Calculated properties

According to r2SCAN+rVV10, ZnSe(110) [F-43m]/LaSF(001) [P4/nmm], coincidence cell 2 has a work of separation of 0.233 J/m², a shortest distance across of 2.52 Å and an interface dipole of 0.349 eV.
At the r2SCAN+rVV10 level, Pnma SrZrO3(010) on P42/nmc ZrO2(001), fit 2 shows a work of separation of 1.67 J/m², a shortest distance across of 1.99 Å and an interface dipole of -0.964 eV.
At the r2SCAN+rVV10 level, Cu2MgSiS4(010) [Pmn21]/MgPSe3(0001) [R-3] shows a work of separation of 0.264 J/m², a shortest distance across of 2.91 Å and an interface dipole of 0.448 eV.
According to r2SCAN+rVV10, P63mc CdBr2(0001) [4H polytype] on Immm Sr2PdO3(001) has a work of separation of 0.314 J/m², a shortest distance across of 3.37 Å and an interface dipole of 1.03 eV.
At the r2SCAN+rVV10 level, Fm-3m TiC(100) on P-3m1 ZrTe2(0001) shows a work of separation of 0.456 J/m², a shortest distance across of 3.13 Å and a contact potential of -0.429 eV.
At the r2SCAN+rVV10 level, P42/mnm IrO2(110) on P6422 TaSi2(10-10) shows a work of separation of 3.92 J/m², a shortest distance across of 1.70 Å and a contact potential of 2.24 eV.
At the r2SCAN+rVV10 level, LiCl(100) [Fm-3m]/AgScSe2(10-14) [P-3m1] shows a work of separation of 0.328 J/m², a shortest distance across of 2.53 Å and an interface dipole of -0.944 eV.
According to r2SCAN+rVV10, MgO(100) [Fm-3m]/CaMg2As2(0001) [P-3m1], coincidence cell 2 has a work of separation of 0.612 J/m², a shortest distance across of 2.09 Å and an interface dipole of -1.08 eV.
At the r2SCAN+rVV10 level, ZnSiN2(100) [Pna21]/AlN(10-10) [P63mc] shows a work of separation of 4.77 J/m², a shortest distance across of 1.78 Å and an interface dipole of 0.767 eV.
According to r2SCAN+rVV10, HfO2(101) [P42/nmc]/KErS2(0001) [R-3m] has a work of separation of 0.260 J/m², a shortest distance across of 2.77 Å and an interface dipole of 0.615 eV.
According to r2SCAN+rVV10, LiF(100) [Fm-3m]/RbCaF3(100) [Pm-3m] has a work of separation of 0.446 J/m², a shortest distance across of 2.06 Å and an interface dipole of 1.11 eV.
According to r2SCAN+rVV10, SrCl2(110) [Fm-3m]/ZrO2(110) [Fm-3m], coincidence cell 2 has a work of separation of 1.35 J/m², a shortest distance across of 2.49 Å and an interface dipole of -0.115 eV.